Computed values

Crystal, Theory, Remark, Result
Fm-3m Al(100) on a Fddd RuAl₂(001) substrate, r²SCAN+rVV10, -, minimum atom–atom distance between film and substrate 2.53 Å; interface dipole barrier -0.0598 eV
Fm-3m NbN(100) on Pm-3m RbAu(110), r²SCAN+rVV10, this method failed a lab check: work of separation, ideal work of separation (W_sep) 0.762 J m-2